The (010) surface of SnGeTe3 in Ima2 (18.9 Å film) was studied in HSE (remark: doubtful), where its electron work function equals 4.5 eV.
Within GGA-PBEsol, a (10-10) film of Au5Ag (about 9 Å thick ({11-20} on the underlying hexagonal axes)) is found to have an electron work function of 5.1 eV.